Computed values

With DD-PBE0 on HSE06 geometries, we obtain for Be on Si's site in 3C-SiC (space group F-43m) (3C polytype, charge -1, spin 1/2, about C3v symmetry, nucleus: C with 3 Si at 1.86 Å, with the most spin) an isotropic HFCC for ¹³C of 67.5 MHz, a dipolar ¹³C hyperfine coupling constant T (A∥ = a_iso + 2T) of 50.6 MHz and a local spin population from Voronoi analysis of 0.551 electrons.
Calculations on the point defect Mo_C in cubic carbon (space group Fd-3m, No. 227) (charge +1, spin 1/2, about C2v symmetry, nucleus: C with 3 C at 1.50 to 1.52 Å and 1 Mo at 1.85 Å, 1.85 Å from the atom with the most spin, mean of 2 alike) with r2SCAN on HSE06 geometries (remark: in a test radical the isotropic part was over 25% off the all-electron value) yield an isotropic HFCC for ¹³C of -12.1 MHz and a dipolar ¹³C hyperfine coupling constant T (A∥ = a_iso + 2T) of -0.95 MHz.